DFT results

optPBE-vdW gives the Vac_Cu^0 defect in BaCu (R-3m) (periodic cell with 28 atoms) (remark: doubtful: the average over energy may be far from the value at the Fermi level itself, and can even change the other way) a mean density of states in a window of roughly ±0.4 eV centred on E_F of 0.809 states/eV per atom.